* FeSbTe in P2_1/c, ε_[100] = +2.25%, uniaxial: PET-OMAD-S (machine-learned potential) average volume per atom 20.1 A^3/atom
* lanthanum indium carbide (La6In2C) in Fm-3m, at 3 GPa: MACE-MPA-0 (machine-learned potential) average volume per atom 28.0 A^3/atom